gaseous RhOF2⁺ (singlet, cation of: difluorooxorhodium) was studied in ωB97M-V//ωB97X-D3(BJ) (remark: a ground state's spin is unsure), where its E(triplet) − E(singlet) equals 0.10 eV and its singlet → quintet electronic energy change ΔE equals 0.58 eV.